Computed values

tetragonal AlTiN2 (space group I41/amd), C trapped at a vacancy of Ti, C next to 1 N, one Al atom moved from its own site to a site of Ti, host N displaced off the lattice sites, including the vacancy's formation, C taken from CH4 with release of H2, removed Ti referred to the pure element; r²SCAN+rVV10 on rescaled r²SCAN geometries (remark: not checked against measurements; a site further from the vacancy may bind it more); dissolution energy neglecting zero-point vibrations 8.32 eV; zero-point-corrected dissolution energy (zero-point term from r²SCAN) 7.80 eV
α-quartz SiO2 (space group P3221), K_i center, charge 0, spin 1/2, about C1 symmetry, nucleus: O with 2 Si at 1.60 to 1.62 Å, 3.32 Å from the atom with the most spin; r²SCAN on HSE06 geometries (remark: this charge is never the stable one); e²qQ/h for ¹⁷O -5.19 MHz; Voronoi atomic spin population ρ 0.013 electrons
F-Ge(100) surface (2×1, 1 F on each dimer atom), etch step (*Ge)2(*GeF)GeF + MeOH(g) → (*Ge)2(*GeF)Ge(OCH3) + HF(g) (MeOH replacing F), supercell cross-section 1.28 nm²; rev-vdW-DF2//r²SCAN+rVV10 (remark: r2SCAN+rVV10 missed its lab check on barriers); activation barrier relative to the adsorbed reactants 0.30 eV; energy of the transition state with respect to the infinitely separated reactants -0.39 eV; reverse barrier from the adsorbed products 0.27 eV; overall Ea (max. rise from any state to a later one, incl. desorption) 0.64 eV
decomposition of NH3* to NH2* + H* on the (321) surface of molybdenum precovered with ethylbenzene at 1.2 molecules per square nanometer, 1.67 nm² cell, PhEt: ethylbenzene; r²SCAN+rVV10//rev-vdW-DF2 (remark: the same calculation in rev-vdW-DF2 missed its lab check on clean surfaces' barriers); forward activation barrier from the adsorbed reactant 0.53 eV; reverse activation energy relative to the separately adsorbed products 2.17 eV
MgZnSe2 (space group P-4m2), As on Mg's site, an ordered alloy; G0W0 from r²SCAN + r²SCAN+rVV10 relaxation energies (remark: the host's gap may be too narrow; not converged with the cell's size; not checked against measurements); (2+/+) double donor level above the valence band 0.68 eV; (+/0) donor level above the valence band 2.34 eV; (0/−) acceptor level above the valence band 2.85 eV
amorphous Ga-Zn oxide (Ga:Zn = 5:1), Ga atom (bonded to 5 O at 1.88 to 2.02 Å) (the lower in coupling of 2 such), defect-free, quenched sample 8; LAK on r²SCAN geometries (remark: such values missed their lab check; a learned potential made the glass); NQCC C_Q for Ga-71 -17.2 MHz
hexagonal La2O3 (space group P-3m1), N on O's site next to Si on La's site, charge +1, spin 1/2, on the O site with 6 La at a mean 2.73 Å, about Cs symmetry; DD-PBE0 on HSE06 geometries (remark: this charge is never the stable one); N↑ − N↓ summed over all La atoms 0.05 electrons; N↑ − N↓ summed over all N atoms 0.88 electrons; N↑ − N↓ summed over all O atoms 0.07 electrons; N↑ − N↓ summed over all Si atoms 0.00 electrons
amorphous In-Ga-Zn oxide (In:Ga:Zn = 2:3:1), O atom (bonded to 2 In and 2 Ga; to 3 Ga without the defect; 2.54 Å from the defect) at interstitial H (charge -1; as a hydroxyl; nearest metals Ga at 2.3 Å, Zn at 2.5 Å, In at 2.6 Å, Ga at 3.1 Å and In at 3.1 Å); HSE06 on r²SCAN geometries (remark: such values missed their lab check; a learned potential made the glass; metals trap two of the electrons, and in HSE06 such forms are almost never as stable as charge +1; includes a lasting rearrangement of the glass); nuclear quadrupole coupling constant C_Q of ¹⁷O 2.54 MHz
amorphous In-Zn-O with In:Zn = 1:3, O atom (bonded to 1 In and 3 Zn; 3.54 Å from the defect) at an O vacancy holding two H (charge 0; as two H on metals; the missing O was bonded to 1 In and 3 Zn; nearest metals In at 2.0 Å, Zn at 2.1 Å, Zn at 2.1 Å, Zn at 2.3 Å and In at 3.3 Å); r2SCAN (remark: such values missed their lab check; a learned potential made the glass); nuclear quadrupole coupling constant C_Q of ¹⁷O 2.53 MHz; quadrupolar asymmetry parameter ηQ 0.68
monoclinic As2Se3 (space group P21/c), Pt_As center, occupying the 4e lattice site, which has 3 selenium nearest neighbours at 2.42 Å on average, grown to best favour this defect, with platinum and arsenic chemical potentials of -1.24 eV and -0.28 eV measured from their elemental values; r²SCAN+rVV10 with HSE06 band edges (remark: not checked against measurements); formation energy (EF = Eg/2) 1.98 eV
reaction Al(EtCp)(CH3)* → Al(EtCp)* + CH3* on Al/Ru-terminated RuAl(110); r²SCAN+rVV10//rev-vdW-DF2 (remark: this method puts whole depositions too far uphill; an adsorbate's ring lies on the surface, and has nearly left its metal; the slab's lower magnetic state isn't used); ΔEr (each adsorbed species calculated separately) 0.08 eV
bond scission of adsorbed CH3NNH that gives CH3NN* and H* on platinum (111); harmonic transition-state theory on rev-vdW-DF2 (remark: this method missed its lab check on barriers); log10(kf/s⁻¹) at 200 °C 7.2; log10(kf/s⁻¹) at 300 °C 8.2; log10(kf/s⁻¹) at 400 °C 8.8; log10 of the reverse rate constant in s⁻¹ at 300 °C, per site at unit coverages 4.4; log10 of the reactive sticking probability at 300 °C 0.0
4H-SiC (space group P63mc), Al on Si's site next to Cl on C's site, 4H polytype, charge -1, spin 1/2, on the hexagonal site of C and the quasi-cubic site of Si, about C1 symmetry, nucleus: Si with 4 C at 1.88 to 1.90 Å and 1 Si at 2.63 Å, 2.63 Å from the atom with the most spin; HSE06 (remark: the isotropic part lacks core polarization); eigenvalue of A(²⁹Si) closest to zero -12.7 MHz; middle principal silicon-29 HFC value by magnitude -12.9 MHz; ²⁹Si HF tensor principal value Aii (largest in magnitude) -16.8 MHz
corundum-type Ga2O3, Re_Ga center; DD-RSH-CAM; r_min(Re–O), charge state q = +4 1.76 Å; off-center displacement of Re (charge state +4) 0.10 Å; r_min(Re–O), charge state q = +3 1.74 Å; off-center displacement of Re (charge state +3) 0.09 Å; r_min(Re–O), charge state q = +2 1.87 Å; off-center displacement of Re (charge state +2) 0.09 Å
ordered Hf0.5Zr0.5O2 (space group Pc), Ga_Hf–Y_Hf pair, polar orthorhombic phase, Hf and Zr in alternate (001) planes, charge -1, spin 1/2, about C1 symmetry, nucleus: Zr with 7 O at 2.02 to 2.27 Å, 2.27 Å from the atom with the most spin; DD-PBE0 on HSE06 geometries (remark: a lower, rearranged state exists; the isotropic part lacks core polarization); axial hyperfine parameter b of ⁹¹Zr (defined by A∥ = a + 2b) 0.24 MHz
cleavage of the Si–Ge bond by aqueous OH⁻ in the SiF3-Ge(SiH3)3 cluster model of SiGe, 3 extra explicit H2O, [etchant] = 1 M, associative pathway; PBE0-D3(BJ)/SMD//B3LYP-D4 (remark: this method missed its lab check); Gibbs free energy of the first intermediate (adduct) relative to the separated reactants at 25 °C -69.4 kJ mol⁻¹; Gibbs free energy of TS2 (Si–Ge bond cleavage) relative to the separated reactants at 25 °C -43.7 kJ mol⁻¹; G_rel of intermediate 2 after bond scission and attachment of a new group to the center (25 °C, reference: separated reactants) -61.0 kJ mol⁻¹; Gibbs free energy of TS3 (Si-O bond formation) relative to the separated reactants at 25 °C -46.7 kJ mol⁻¹; ΔG(isolated reactants → IM3) at 25 °C (bond broken and new group on the center in IM3) -58.0 kJ mol⁻¹; free energy of the fourth intermediate referenced to the isolated reactants, bond broken with a new group on the centre, T = 25 °C -57.2 kJ mol⁻¹
cubic ZnS, W_i center; r²SCAN with HSE06 band edges (remark: a lower state may be missing); q_max (stable charge states) 3 e; lowest stable charge state -1 e
amorphous In-Zn oxide (In:Zn = 1:2), O atom (bonded to 2 In and 2 Zn; 2.94 Å from the defect) at interstitial H (charge -1; as a hydroxyl; nearest metals Zn at 2.5 Å, Zn at 2.5 Å, In at 2.7 Å, In at 2.9 Å and Zn at 3.0 Å); HSE06 on r²SCAN geometries (remark: such values missed their lab check; a learned potential made the glass; it may ionize in a larger cell; metals trap two of the electrons, and in HSE06 such forms are almost never as stable as charge +1; includes a lasting rearrangement of the glass); nuclear quadrupole coupling constant C_Q of ¹⁷O -3.54 MHz
GaN(0001) with three F for every four top Ga atoms, recoil ejection of N from the surface, N bonded to 4 Ga atoms of the slab and 2.34 Å lower than the highest atom, initial velocity along the outward normal, 1.05 nm² supercell, T = 0 K; r²SCAN molecular dynamics (remark: not checked against measurements); estimated outward kinetic energy of the ejected N atom after a recoil of 11.44 eV 0.44 eV; estimated outward kinetic energy of the ejected N atom after a recoil of 12.48 eV 1.74 eV
the aqueous cleavage of the Ge-O bond of GeH(SiH3)2-OH (a cluster model of SiGe) by HCl, 3 further explicit waters, etchant at 1 mol/L, its parts already together, associative path; ωB97M-V/C-PCM//B3LYP-D4 (remark: this method missed its lab check; the change with temperature is unreliable); log10 k (Eyring, per bond, k in s⁻¹, 80 °C, 1 M preassociated etchant) 9.1
clean m-ZrO2(-111), O atom (bonded to Mo) of intact adsorbed MoOCl4, surface coverage 0.75 nm⁻²; PBEsol ΔSCF on r²SCAN+rVV10 geometries (remark: not checked against measurements; partly dissociated, with a bond stretched by over 18%); EB(O 1s) − EB(O 1s, O bonded to Mo in MoOCl4 gas) -2.52 eV
gas-phase protolysis Ni(CH2CHCH2)Cp + HBr → NiCpBr + CH3CHCH2; PBE0-D3(BJ)//ωB97X-D3(BJ) (remark: the same calculation in ωB97M-V missed its lab check on transition metals' reaction enthalpies); ΔrH(298 K) -91.4 kJ mol⁻¹
β-Si3N4(0001) with surface densities of 6.0 nm⁻² for NH2 and 6.0 nm⁻² for NH, band of the rock of NH2 bonded to Si (mixed with the Si-N stretch of NH2 bonded to Si; one mode per cell) at the reacting site after the step N-MoCl4* + NH3 → N-MoCl3(NH2)* + HCl (earlier: MoCl5 binds at N-H and loses Cl as HCl; one surface proton had also moved), supercell cross-section 1.5 nm²; r²SCAN+rVV10 (remark: such values missed their lab check in r2SCAN+rVV10; the product may have lower forms); harm. freq. 891 cm-1
alpha-Al2O3 (space group R-3c), In on Al's site, neutral; r²SCAN + T-matrix (remark: not checked against measurements); lowest phonon scattering resonance frequency (sharp or broad) from phase-shift analysis 4.2 THz
a-InGaZnO4 terminated by OH at an areal density of 6.9 nm⁻², band of the antisymmetric W-F stretch of F bonded to W (one mode per cell) at the reacting site after the step O-H* + WF6 → O-WF5* + HF, supercell cross-section 1.2 nm²; rev-vdW-DF2 (remark: one small patch, and a learned potential made the glass; the product may have lower forms); average length of the bonds undergoing the stretching vibration 1.920 Å
TiSi (space group Pnma), randomly placed Si vacancies, 6.2 per 100 lattice sites, or 12% of the Si sites, begun with parallel moments; PBEsol (remark: relaxed without spin); smallest nearest-neighbour separation between silicon atoms 2.34 Å; d_min(Si–Ti) 2.48 Å; smallest nearest-neighbour separation between titanium atoms 2.96 Å
gaseous MoCl(OMe), name: chloro(methoxo)molybdenum; binary-encounter-Bethe (BEB) theory on G0W0 levels//ωB97X-D3(BJ) (remark: not checked against measurements); σ_max (total electron-impact ionization) 14.3 Å²; peak position of the electron-impact ionization cross section 72 eV
GaAlAs2 (P-4m2) containing 1.4×10²¹ Cd atoms/cm³ in place of 12.5% of the Al atoms, long-range-ordered alloy, regularly spaced neutral dopants, constrained to the pristine r2SCAN cell, no SO coupling; LAK on r²SCAN geometries (remark: not checked against measurements); free-hole-to-acceptor ratio p/NA 1
amorphous Ga-Zn-O with Ga:Zn = 1:5, O atom (bonded to 1 Ga and 2 Zn; 1.68 Å from the defect) at interstitial H (charge +1; as a hydroxyl; nearest metals Zn at 2.3 Å, Zn at 2.3 Å, Zn at 2.4 Å, Zn at 2.6 Å and Zn at 2.9 Å); LAK on r²SCAN geometries (remark: such values missed their lab check; a learned potential made the glass); nuclear quadrupole coupling constant C_Q of ¹⁷O 3.57 MHz
(001) germanium with a nitrided GeO2 dielectric, N atom (bonded to 3 Ge at 1.82 to 1.88 Å; 3.7 Å from the defect's centre; 0.9 Å into the amorphous GeO2 from the interface) at a Ge dangling bond (backed by three Ge) (charge 0; spin moment 1 μB; 0.9 Å into the Ge from the interface) in a stack; HSE06 (remark: one small model of the interface); N IAO charge (ground state) -0.96 e
bare bixbyite In2O3(111), ligand transfer O* + CF4 → O-CF3* + F*, which hands F to a top In atom (originally bonded to 5 O), 1.78 nm² cell; RPBE//r²SCAN+rVV10 (remark: not checked against measurements); E_ads before reaction (negative = bound) 0.20 eV
cubic BeSe (space group F-43m), under uniaxial tension along [111], all other stress components relaxed; r2SCAN; small-strain Young's modulus 163 GPa